Computed values

When interstitial Cl in Mg3CdTe4 (P-43m) (an ordered alloy) is calculated with DD-RSH-CAM (remark: the guest may have taken a host atom's site), the shortest Cl–Mg separation, defect charge +2 is 2.54 angstrom and the shortest Cl–Mg separation, defect charge +1 is 2.47 angstrom.